At the PBE level, CoPd2Ni (space group P2/m) shows an average DOS within approximately ±0.2 eV of the Fermi level of 1.322 states/eV per atom, an average Fermi velocity of 2.512 10⁵ m/s, a spin polarization ratio near the Fermi energy of -76.95 % and a maximum local spin moment of 1.943 Bohr magnetons.

According to PBE, Co3NiFe4 (space group Im-3m) (-4.5% axial strain along [001] at fixed cross-section) has a mean nearest-neighbor separation of 2.428 Å, a shortest bond length from Co to its first coordination sphere of 2.428 Å and a d_max from Co to its first coordination shell of 2.428 Å.